Relaxed structures from a DFT study of S at the Σ11 (113)[1-10] symmetric tilt grain boundary in fcc Au

They can include metastable forms and reference structures, such as a clean host or a free molecule. Learned potentials proposed many of the starting structures, and made any amorphous part.

A slab (Au110S), relaxed in r2SCAN with the first 15 atoms held:
111
Lattice="7.2911 4.8364 0 -7.2911 4.8364 0 0 0 38.85" pbc="T T F"
Au -6.555 5.043 18.676
Au -3.639 5.044 18.676
Au -0.722 5.044 18.676
Au 2.194 5.044 18.676
Au 5.11 5.044 18.676
Au -0.733 2.415 20.056
Au 2.183 2.415 20.056
Au -2.192 7.251 20.056
Au 0.725 7.251 20.056
Au 3.641 7.251 20.056
Au -6.576 5.046 21.42
Au -3.66 5.047 21.42
Au -0.744 5.047 21.42
Au 2.173 5.047 21.42
Au 5.089 5.047 21.42
S 3.65 3.438 5.155
Au 1.904 2.434 6.359
Au -3.642 2.616 6.412
Au -1.896 7.27 6.359
Au -0.864 2.467 6.484
Au 0.872 7.304 6.484
Au 3.65 4.798 7.215
Au -5.087 4.709 7.493
Au -2.196 4.709 7.493
Au 0.663 4.685 7.484
Au 6.636 4.684 7.484
Au -3.642 6.811 8.749
Au 0.718 1.937 8.826
Au -0.711 6.773 8.825
Au -2.226 1.88 8.863
Au 2.234 6.716 8.863
Au -3.642 4.141 10.043
Au 2.205 4.109 9.976
Au 5.094 4.109 9.976
Au -0.732 4.11 10.053
Au 0.74 8.947 10.053
Au -0.721 1.479 11.286
Au 2.193 1.505 11.262
Au -2.185 6.341 11.262
Au 0.729 6.316 11.286
Au 3.649 6.314 11.308
Au -5.1 3.703 12.53
Au -2.183 3.703 12.53
Au 0.745 3.7 12.534
Au 3.65 3.698 12.512
Au -0.738 8.537 12.534
Au 0.738 1.071 13.747
Au -3.642 5.912 13.74
Au -0.73 5.907 13.747
Au 2.189 5.907 13.755
Au 5.109 5.907 13.755
Au -3.641 3.269 15.026
Au -0.724 3.265 15.022
Au 2.195 3.267 15.029
Au -2.187 8.103 15.029
Au 0.733 8.101 15.022
Au -0.724 0.641 16.216
Au -5.1 5.478 16.212
Au -2.183 5.478 16.212
Au 0.732 5.478 16.216
Au 3.65 5.479 16.221
Au -2.184 2.836 17.539
Au 0.731 2.835 17.537
Au 3.649 2.832 17.537
Au -0.724 7.672 17.537
Au 2.191 7.672 17.539
Au -2.199 2.843 22.571
Au 0.718 2.844 22.57
Au 3.634 2.843 22.57
Au -0.741 7.681 22.57
Au 2.176 7.679 22.571
Au -0.741 0.65 23.879
Au -5.116 5.486 23.878
Au -2.2 5.487 23.878
Au 0.716 5.487 23.879
Au 3.633 5.486 23.88
Au -3.658 3.277 25.086
Au -0.742 3.277 25.085
Au 2.175 3.277 25.085
Au -2.2 8.114 25.086
Au 0.717 8.113 25.085
Au 0.718 1.077 26.349
Au -3.658 5.914 26.347
Au -0.743 5.914 26.349
Au 2.174 5.914 26.347
Au 5.093 5.914 26.347
Au -5.115 3.7 27.569
Au -2.2 3.7 27.569
Au 0.717 3.7 27.568
Au 3.633 3.7 27.569
Au -0.742 8.537 27.568
Au -0.742 1.499 28.843
Au 2.175 1.499 28.843
Au -2.2 6.335 28.843
Au 0.717 6.336 28.843
Au 3.633 6.335 28.841
Au -3.658 4.131 30.015
Au -0.741 4.132 30.014
Au 2.175 4.131 30.014
Au 5.092 4.131 30.014
Au 0.716 8.969 30.014
Au -2.2 2.101 31.453
Au 0.716 2.102 31.454
Au -3.658 6.937 31.453
Au -0.741 6.938 31.454
Au 2.175 6.938 31.453
Au -5.117 4.747 32.379
Au -2.198 4.747 32.379
Au 0.717 4.747 32.38
Au 3.633 4.746 32.377
Au 6.549 4.747 32.38

A slab (Au110S), relaxed in r2SCAN with the first 15 atoms held:
111
Lattice="7.2911 4.8364 0 -7.2911 4.8364 0 0 0 38.85" pbc="T T F"
Au -6.555 5.043 18.676
Au -3.639 5.044 18.676
Au -0.722 5.044 18.676
Au 2.194 5.044 18.676
Au 5.11 5.044 18.676
Au -0.733 2.415 20.056
Au 2.183 2.415 20.056
Au -2.192 7.251 20.056
Au 0.725 7.251 20.056
Au 3.641 7.251 20.056
Au -6.576 5.046 21.42
Au -3.66 5.047 21.42
Au -0.744 5.047 21.42
Au 2.173 5.047 21.42
Au 5.089 5.047 21.42
S -3.458 5.98 5.328
Au -1.915 7.492 6.228
Au 2.083 2.407 6.332
Au -0.764 2.476 6.487
Au 3.683 7.195 6.491
Au 0.856 7.282 6.454
Au -2.234 4.716 7.32
Au 0.774 4.61 7.414
Au 3.669 4.56 7.493
Au 6.628 4.672 7.471
Au -5.095 4.605 7.573
Au 0.765 1.945 8.84
Au -3.624 6.795 8.835
Au -0.746 6.75 8.771
Au -2.182 1.887 8.861
Au 2.192 6.706 8.858
Au -0.772 4.151 9.927
Au -3.63 4.128 10.023
Au 2.184 4.125 10.049
Au 5.13 4.118 10.039
Au 0.747 8.959 10.046
Au -0.716 1.513 11.279
Au 2.197 1.494 11.295
Au -2.176 6.332 11.275
Au 0.716 6.325 11.269
Au 3.649 6.33 11.302
Au -5.096 3.697 12.538
Au -2.177 3.708 12.514
Au 0.718 3.708 12.501
Au 3.651 3.698 12.542
Au -0.721 8.54 12.525
Au -3.637 5.902 13.747
Au -0.721 5.91 13.748
Au 0.73 1.075 13.752
Au 2.186 5.905 13.752
Au 5.109 5.912 13.75
Au -3.64 3.262 15.03
Au -0.725 3.27 15.019
Au 2.186 3.267 15.021
Au -2.179 8.105 15.025
Au 0.734 8.106 15.03
Au -0.723 0.644 16.216
Au -5.095 5.481 16.214
Au -2.184 5.479 16.212
Au 0.73 5.477 16.216
Au 3.649 5.476 16.216
Au -2.181 2.835 17.539
Au 0.734 2.833 17.537
Au 3.649 2.837 17.535
Au -0.727 7.67 17.54
Au 2.19 7.671 17.542
Au -2.199 2.842 22.57
Au 0.717 2.842 22.571
Au 3.634 2.842 22.57
Au -0.741 7.679 22.57
Au 2.176 7.678 22.57
Au -0.741 0.646 23.879
Au -5.116 5.482 23.88
Au -2.2 5.482 23.88
Au 0.716 5.483 23.88
Au 3.633 5.484 23.877
Au -3.658 3.272 25.086
Au -0.742 3.27 25.085
Au 2.176 3.271 25.085
Au -2.201 8.108 25.085
Au 0.716 8.107 25.084
Au 0.717 1.07 26.349
Au -0.743 5.907 26.35
Au 2.175 5.906 26.348
Au 5.091 5.906 26.348
Au -3.658 5.907 26.35
Au -5.117 3.691 27.568
Au -2.2 3.691 27.569
Au 0.717 3.692 27.568
Au 3.633 3.691 27.57
Au -0.742 8.528 27.568
Au -0.742 1.488 28.844
Au 2.173 1.489 28.845
Au -2.199 6.326 28.845
Au 0.717 6.325 28.843
Au 3.633 6.325 28.843
Au -3.659 4.12 30.015
Au -0.741 4.119 30.015
Au 2.174 4.12 30.015
Au 5.091 4.121 30.015
Au 0.716 8.956 30.015
Au -2.2 2.088 31.452
Au 0.717 2.09 31.456
Au -3.659 6.925 31.451
Au -0.742 6.926 31.455
Au 2.175 6.925 31.453
Au -5.118 4.734 32.379
Au -2.199 4.734 32.379
Au 0.716 4.736 32.381
Au 3.633 4.734 32.38
Au 6.55 4.735 32.381

A slab (Au109S), relaxed in r2SCAN with the first 15 atoms held:
110
Lattice="7.2911 4.8364 0 -7.2911 4.8364 0 0 0 38.85" pbc="T T F"
Au -6.555 5.043 18.676
Au -3.639 5.044 18.676
Au -0.722 5.044 18.676
Au 2.194 5.044 18.676
Au 5.11 5.044 18.676
Au -0.733 2.415 20.056
Au 2.183 2.415 20.056
Au -2.192 7.251 20.056
Au 0.725 7.251 20.056
Au 3.641 7.251 20.056
Au -6.576 5.046 21.42
Au -3.66 5.047 21.42
Au -0.744 5.047 21.42
Au 2.173 5.047 21.42
Au 5.089 5.047 21.42
S 5.304 5.985 5.331
Au -0.447 2.664 6.229
Au 3.55 7.245 6.334
Au 2.322 2.451 6.455
Au -2.143 7.199 6.494
Au 0.703 7.318 6.49
Au 6.521 4.72 7.322
Au -5.051 4.615 7.414
Au -2.157 4.564 7.495
Au 0.802 4.678 7.473
Au 3.66 4.609 7.577
Au 0.719 1.918 8.771
Au -2.159 1.962 8.838
Au 2.23 6.786 8.843
Au -3.635 6.71 8.86
Au -0.718 6.728 8.863
Au 0.692 8.992 9.927
Au -0.697 4.122 10.041
Au 2.211 4.127 10.049
Au 5.125 4.132 10.024
Au -3.644 4.129 10.051
Au -0.713 1.499 11.276
Au 2.178 1.492 11.27
Au -2.179 6.334 11.304
Au 3.66 6.335 11.296
Au 0.746 6.353 11.281
Au -5.112 3.712 12.502
Au -2.179 3.701 12.543
Au 0.742 3.707 12.527
Au 3.657 3.701 12.539
Au -0.715 8.549 12.516
Au 0.741 1.077 13.749
Au 5.115 5.905 13.749
Au -3.644 5.908 13.753
Au -0.721 5.915 13.752
Au 2.191 5.914 13.754
Au -3.645 3.269 15.021
Au -0.719 3.271 15.025
Au 2.195 3.272 15.031
Au -2.179 8.1 15.032
Au 0.736 8.108 15.019
Au -0.725 0.644 16.213
Au -5.101 5.478 16.216
Au -2.182 5.477 16.218
Au 0.736 5.481 16.217
Au 3.655 5.482 16.214
Au -2.183 2.837 17.535
Au 0.732 2.834 17.539
Au 3.648 2.835 17.544
Au -0.723 7.673 17.539
Au 2.193 7.67 17.538
Au -2.198 2.844 22.563
Au 0.716 2.844 22.563
Au 3.636 2.842 22.567
Au -0.741 7.679 22.574
Au 2.174 7.678 22.568
Au -0.741 0.648 23.873
Au -5.117 5.484 23.881
Au -2.199 5.491 23.884
Au 0.716 5.491 23.887
Au 3.634 5.484 23.882
Au -3.659 3.274 25.069
Au -0.743 3.281 25.077
Au 2.176 3.273 25.068
Au -2.194 8.113 25.092
Au 0.711 8.112 25.091
Au 0.709 1.069 26.343
Au -3.659 5.912 26.348
Au 2.177 5.912 26.349
Au 5.098 5.906 26.343
Au -0.742 5.93 26.365
Au -2.209 3.701 27.535
Au 0.725 3.702 27.533
Au -5.142 3.698 27.563
Au 3.658 3.697 27.564
Au -0.742 8.541 27.63
Au -0.741 1.487 28.828
Au 2.181 1.479 28.825
Au 3.626 6.316 28.826
Au -2.212 6.374 28.856
Au 0.728 6.374 28.856
Au -3.663 4.108 29.948
Au -0.741 4.106 29.941
Au 2.178 4.107 29.947
Au 5.144 4.227 30.17
Au 0.663 9.063 30.17
Au -2.182 2.018 31.377
Au 0.697 2.018 31.38
Au -0.742 6.937 31.363
Au -3.576 7.029 31.489
Au 2.091 7.03 31.492
Au -2.141 4.694 32.308
Au 0.656 4.694 32.31
Au -4.926 4.829 32.325
Au 3.44 4.828 32.324

A slab (Au110), relaxed in r2SCAN with the first 15 atoms held:
110
Lattice="7.2911 4.8364 0 -7.2911 4.8364 0 0 0 38.85" pbc="T T F"
Au -6.555 5.043 18.676
Au -3.639 5.044 18.676
Au -0.722 5.044 18.676
Au 2.194 5.044 18.676
Au 5.11 5.044 18.676
Au -0.733 2.415 20.056
Au 2.183 2.415 20.056
Au -2.192 7.251 20.056
Au 0.725 7.251 20.056
Au 3.641 7.251 20.056
Au -6.576 5.046 21.42
Au -3.66 5.047 21.42
Au -0.744 5.047 21.42
Au 2.173 5.047 21.42
Au 5.089 5.047 21.42
Au 5.111 5.126 5.438
Au -3.648 2.433 6.372
Au -0.713 2.433 6.372
Au 2.163 2.421 6.437
Au -2.181 7.348 6.386
Au 0.767 7.258 6.438
Au -2.181 4.675 7.328
Au -5.016 4.621 7.384
Au 0.655 4.621 7.385
Au 3.505 4.594 7.597
Au 6.715 4.594 7.598
Au -2.181 1.904 8.826
Au 0.745 1.923 8.833
Au -3.626 6.71 8.807
Au -0.736 6.71 8.807
Au 2.184 6.76 8.833
Au -3.626 4.107 10.011
Au -0.737 4.107 10.011
Au 2.174 4.107 10.047
Au 5.11 4.105 10.034
Au 0.755 8.943 10.047
Au -0.717 1.482 11.276
Au 2.206 1.479 11.278
Au -2.181 6.316 11.274
Au 0.722 6.316 11.279
Au 3.646 6.319 11.276
Au -5.1 3.69 12.523
Au -2.182 3.691 12.526
Au 0.737 3.689 12.523
Au 3.657 3.691 12.535
Au -0.728 8.527 12.536
Au 0.738 1.062 13.748
Au -3.638 5.9 13.75
Au -0.726 5.899 13.749
Au 2.19 5.899 13.748
Au 5.109 5.904 13.739
Au -3.642 3.262 15.022
Au -0.721 3.262 15.021
Au 2.193 3.261 15.029
Au -2.182 8.098 15.037
Au 0.735 8.097 15.03
Au -0.726 0.64 16.212
Au -5.099 5.475 16.215
Au -2.182 5.473 16.216
Au 0.735 5.475 16.216
Au 3.652 5.477 16.211
Au -2.183 2.832 17.534
Au 0.731 2.833 17.538
Au 3.647 2.834 17.542
Au -0.724 7.671 17.541
Au 2.194 7.67 17.54
Au -2.198 2.844 22.564
Au 0.716 2.843 22.565
Au 3.635 2.841 22.569
Au -0.741 7.679 22.576
Au 2.175 7.678 22.569
Au -0.741 0.647 23.873
Au -5.116 5.482 23.881
Au -2.198 5.489 23.886
Au 0.716 5.489 23.886
Au 3.634 5.482 23.881
Au -3.658 3.272 25.071
Au -0.742 3.278 25.079
Au 2.177 3.271 25.071
Au -2.193 8.11 25.092
Au 0.712 8.11 25.092
Au 0.711 1.065 26.342
Au -3.658 5.909 26.349
Au 2.177 5.909 26.35
Au 5.099 5.902 26.343
Au -0.741 5.927 26.366
Au -2.207 3.697 27.537
Au 0.726 3.698 27.535
Au -5.14 3.694 27.566
Au 3.66 3.693 27.566
Au -0.741 8.537 27.631
Au -0.74 1.482 28.829
Au 2.181 1.475 28.826
Au 3.629 6.311 28.827
Au -2.211 6.368 28.856
Au 0.73 6.369 28.857
Au -0.74 4.1 29.944
Au 2.18 4.103 29.949
Au -3.661 4.103 29.95
Au 5.147 4.221 30.172
Au 0.666 9.058 30.171
Au -2.18 2.012 31.382
Au 0.7 2.012 31.382
Au -0.74 6.929 31.362
Au -3.574 7.022 31.489
Au 2.094 7.023 31.493
Au -2.139 4.688 32.311
Au 0.659 4.688 32.313
Au -4.924 4.823 32.327
Au 3.443 4.821 32.327
